First-principles data

[r2SCAN+rVV10] triclinic Na2B2O4(OH)4·6H2O (P-1, #2): B-site Vzz = -0.56 ×10²¹ V/m², EFG asymmetry (B) = 0.19, absolute value of eQV_zz/h at the boron nucleus = 0.554 MHz, highest zero-field quadrupole resonance frequency of the B nuclei = 0.279 MHz
[r2SCAN+rVV10] triclinic C12H12Na2O14Rb2 (P-1, #2): Rb-site Vzz = -2.54 ×10²¹ V/m², EFG asymmetry (Rb) = 0.51, absolute value of eQV_zz/h at the rubidium nucleus = 8.20 MHz, highest zero-field quadrupole resonance frequency of the Rb nuclei = 4.27 MHz, Na-site Vzz = -0.90 ×10²¹ V/m², EFG asymmetry (Na) = 0.36
[r2SCAN] orthorhombic Re2PuSiC (Cmcm, #63): C-site Vzz = -3.42 ×10²¹ V/m², EFG asymmetry (C) = 0.39
[r2SCAN] monoclinic Pd5B (Cm, #8): B-site Vzz = -0.23 ×10²¹ V/m², EFG asymmetry (B) = 0.38, absolute value of eQV_zz/h at the boron nucleus = 0.224 MHz, highest zero-field quadrupole resonance frequency of the B nuclei = 0.114 MHz
[r2SCAN+rVV10] monoclinic InMgF3 (C2/m, #12): Mg-site Vzz = -0.64 ×10²¹ V/m², EFG asymmetry (Mg) = 0.54, absolute value of eQV_zz/h at the magnesium nucleus = 3.06 MHz, highest zero-field quadrupole resonance frequency of the Mg nuclei = 0.874 MHz, In-site Vzz = -13.9 ×10²¹ V/m², EFG asymmetry (In) = 0.06
[r2SCAN+U] orthorhombic NpSrO3 (Imma, #74): Sr-site Vzz = -6.44 ×10²¹ V/m², EFG asymmetry (Sr) = 0.64, absolute value of eQV_zz/h at the strontium nucleus = 47.5 MHz, highest zero-field quadrupole resonance frequency of the Sr nuclei = 7.65 MHz
[r2SCAN] tetragonal SnPt4Ca2Si3 (P-4m2, #115): Ca-site Vzz = 1.40 ×10²¹ V/m², EFG asymmetry (Ca) = 0.05, absolute value of eQV_zz/h at the calcium nucleus = 1.38 MHz, highest zero-field quadrupole resonance frequency of the Ca nuclei = 0.296 MHz, Sn-site Vzz = -14.7 ×10²¹ V/m², EFG asymmetry (Sn) = 0.00
[r2SCAN+rVV10] triclinic TaNaRb2S4 (P-1, #2): Na-site Vzz = -0.39 ×10²¹ V/m², EFG asymmetry (Na) = 0.75, absolute value of eQV_zz/h at the sodium nucleus = 0.976 MHz, highest zero-field quadrupole resonance frequency of the Na nuclei = 0.532 MHz, Ta-site Vzz = 6.29 ×10²¹ V/m², EFG asymmetry (Ta) = 0.64
[r2SCAN+rVV10] orthorhombic InAgTeSe (I2_12_12_1, #24): Te-site Vzz = -24.7 ×10²¹ V/m², EFG asymmetry (Te) = 0.82, Se-site Vzz = -17.3 ×10²¹ V/m², EFG asymmetry (Se) = 0.56
[r2SCAN] tetragonal Sn2AgPdBa (I-4m2, #119): Ba-site Vzz = -0.94 ×10²¹ V/m², EFG asymmetry (Ba) = 0.00, absolute value of eQV_zz/h at the barium nucleus = 5.35 MHz, highest zero-field quadrupole resonance frequency of the Ba nuclei = 2.67 MHz, Pd-site Vzz = 2.16 ×10²¹ V/m², EFG asymmetry (Pd) = 0.00
[r2SCAN] Zr2Co3Si (P63/mmc): Zr-site Vzz = 4.54 ×10²¹ V/m², EFG asymmetry (Zr) = 0.00, absolute value of eQV_zz/h at the zirconium nucleus = 19.3 MHz, highest zero-field quadrupole resonance frequency of the Zr nuclei = 5.80 MHz, Co-site Vzz = 1.68 ×10²¹ V/m², EFG asymmetry (Co) = 0.41
[r2SCAN] tetragonal ZnAuMg2Sr (I4mm, #107): Sr-site Vzz = 3.53 ×10²¹ V/m², EFG asymmetry (Sr) = 0.00, absolute value of eQV_zz/h at the strontium nucleus = 26.0 MHz, highest zero-field quadrupole resonance frequency of the Sr nuclei = 4.34 MHz, Mg-site Vzz = 0.47 ×10²¹ V/m², EFG asymmetry (Mg) = 0.09